DFT results

According to DFT (r2SCAN), diffusion of the interstitial C along the coincidence interface of Al-terminated θ-CuAl2(001) with N-terminated WC-type TaN(0001) (matched at 3:15 surface cells, rotated by 15°, TaN strained by 0.1% and -3.7%) (remark: this method missed its lab check; an idealized interface; metastable, as the host can rebuild around the defect) has a defect segregation energy with respect to bulk CuAl2 (negative = bound) of -0.53 eV.
According to DFT (PBEsol), diffusion of the pair of substitutional Si and a vacancy on Cu sites along the (211) twin boundary in θ-CuAl2 (remark: not checked against measurements) has a defect segregation energy with respect to bulk CuAl2 (negative = bound) of -0.51 eV.